Calculated properties

formula & space group & method & result \\
\hline
AcBr$_6$CdK & P$\bar{3}$1c & r2SCAN+rVV10 & average QTAIM atomic volume of K 22.1 Å^3; average QTAIM atomic volume of Cd 17.0 Å^3; average QTAIM atomic volume of Ac 25.8 Å^3; average QTAIM atomic volume of Br 43.0 Å^3 \\
K8BaTe6 & I-42m & r2SCAN+rVV10 & average QTAIM atomic volume of K 23.2 Å^3; average QTAIM atomic volume of Ba 34.4 Å^3; average QTAIM atomic volume of Te 58.9 Å^3 \\
LaFeSn3 & I4mm & r2SCAN & average QTAIM atomic volume of La 24.7 Å^3; average QTAIM atomic volume of Fe 16.2 Å^3; average QTAIM atomic volume of Sn 27.8 Å^3 \\
Au$_5$In & C2/m & r2SCAN & average QTAIM atomic volume of Au 18.7 Å^3; average QTAIM atomic volume of In 15.1 Å^3 \\
BNiW & Pnma & r2SCAN & average QTAIM atomic volume of W 12.6 Å^3; average QTAIM atomic volume of Ni 9.6 Å^3; average QTAIM atomic volume of B 8.4 Å^3 \\
CsPo$_2$Tl & I4/mcm & r2SCAN+rVV10 & average QTAIM atomic volume of Cs 36.5 Å^3; average QTAIM atomic volume of Tl 30.3 Å^3; average QTAIM atomic volume of Po 49.7 Å^3 \\
NiPd2Pt2 & I4/mmm & r2SCAN & average QTAIM atomic volume of Ni 9.6 Å^3; average QTAIM atomic volume of Pd 14.6 Å^3; average QTAIM atomic volume of Pt 16.3 Å^3 \\
C$_{20}$H$_{36}$BrCuN$_4$ & I$\bar{4}$m2 & r2SCAN+rVV10 & average QTAIM atomic volume of N 18.0 Å^3; average QTAIM atomic volume of H 7.0 Å^3; average QTAIM atomic volume of Cu 13.9 Å^3; average QTAIM atomic volume of C 9.9 Å^3; average QTAIM atomic volume of Br 40.3 Å^3 \\